crystal & system & functional & remark & result \\
\hline
amorphous indium-gallium oxide (3:1 In:Ga) & O atom (bonded to 2 In and 1 Ga; 3.67 Å from the defect) at an O vacancy holding one H (charge -1; as H on metal; the missing O was bonded to 3 In and 1 Ga; nearest metals In at 1.9 Å, In at 2.0 Å, Ga at 2.1 Å, In at 2.7 Å and Ga at 3.7 Å) & DFT (r2SCAN) & not checked against measurements; a learned potential made the glass; it may ionize in a larger cell; metals trap two of the electrons, and in HSE06 such forms are almost never as stable as charge +1; without the cell's charged background, about 0.2 eV higher per unit of positive charge; with the core hole its sign may differ & initial-state O 1s binding-energy shift (relative to its element's mean in the defect-free film) -0.51 eV; initial-state O 1s binding-energy shift (relative to the same atom without the defect) -0.02 eV \\
amorphous In-Ga-Zn oxide (In:Ga:Zn = 3:2:1) & O atom (bonded to 1 In and 2 Ga; 2.58 Å from the defect) at interstitial H (charge -1; as a hydroxyl; nearest metals Zn at 2.4 Å, Ga at 2.4 Å, Ga at 2.5 Å, Ga at 2.7 Å and In at 2.9 Å) & DFT (r2SCAN) & not checked against measurements; a learned potential made the glass; metals trap two of the electrons, and in HSE06 such forms are almost never as stable as charge +1; includes a lasting rearrangement of the glass; without the cell's charged background, about 0.2 eV higher per unit of positive charge; with the core hole its sign may differ & initial-state O 1s binding-energy shift (relative to its element's mean in the defect-free film) -0.41 eV; initial-state O 1s binding-energy shift (relative to the same atom without the defect) -0.25 eV \\
short-circuited Pd(111)/wurtzite Zn0.67Mg0.33O(0001)/Pd(111) capacitor & abrupt-interface single-domain slab with 8 cation planes, minority cations forming ordered zigzag chains, film lattice imposed in plane on fcc Pd, polarization directed toward higher plane numbers & r²SCAN+rVV10 & not checked against measurements & mean cation Bader charge in cation plane 1 1.41 e; mean cation Bader charge in cation plane 2 1.41 e; mean cation Bader charge in cation plane 3 1.41 e; mean cation Bader charge in cation plane 4 1.41 e; mean cation Bader charge in cation plane 5 1.41 e; mean cation Bader charge in cation plane 6 1.41 e \\
O-terminated TiN(111) (a full O layer at the next N sites) with H on 1/3 of the O atoms & band of the Mo-Cl stretch of Cl bonded to Mo (mixed with the motion of the slab's own bonds; one mode per cell) at the reacting site after the step O-H* + MoO2Cl2 → O-MoO2Cl* + HCl, slab model with a cell area of 0.9 nm² & DFT (PBEsol) & an idealized termination; the product may have lower forms & mean length of the stretching bonds 2.239 Å \\
baddeleyite (ZrO2) & Ti–Ga defect pair (TiZr–GaZr), charge 0, spin 1/2, about C1 symmetry, nucleus: O with 3 Zr at 2.05 to 2.15 Å, 2.66 Å from the atom with the most spin & PBEsol on HSE06 geometries & a lower, rearranged state exists & isotropic ¹⁷O hyperfine coupling a -2.08 MHz; axial ¹⁷O hyperfine coupling b (A∥ = a + 2b) -5.23 MHz; quadrupole coupling eQVzz/h of ¹⁷O -0.73 MHz; net spin on the atom (in its Voronoi cell) 0.031 electrons \\
hafnium oxide (HfO2) & Hf recoil, monoclinic baddeleyite, a < b < c, β = 99°, bonded to 7 O, 192-atom supercell at 0 K, recoil along [-0.6 -0.44 1], 25° from pointing at a bonded neighbour, impact parameter 0.9 Å to the O atom 2.0 Å ahead & r²SCAN molecular dynamics & not checked against measurements & energy stored in the relaxed damage (after a recoil of 17.2 eV) 2.85 eV; energy stored in the relaxed damage (after a recoil of 35.7 eV) 2.84 eV; energy stored in the relaxed damage (after a recoil of 42.8 eV) 2.84 eV \\
(2×2)-O/Ru(0001) (0.25 ML, hcp hollow) & Br atom (bonded to 3 Ru of the surface) of reacted TiBr4 (split into Br3Ti (on O and Ru) and Br (on Ru)), adsorption density 0.99 nm⁻² & PBEsol ΔSCF on r²SCAN+rVV10 geometries & its lab check passed, but had no case like this; other products may be lower & core-level Br 3d5/2 binding energy (from the Fermi level, calibrated to one measured line) 69.27 eV \\
the reaction CH3CH2CHC* → CH3CHCHC* + H* on Al/Cu-terminated η2-CuAl(001) (axes b < c < a) & - & harmonic transition-state theory on RPBE//rev-vdW-DF2 & - & log10 of the forward rate constant in s⁻¹ (200 °C) 1.2; log10 of the forward rate constant in s⁻¹ (300 °C) 3.2; log10 of the forward rate constant in s⁻¹ (400 °C) 4.6; log10 of the backward rate constant in s⁻¹ (300 °C, per site at unit coverages) 4.1 \\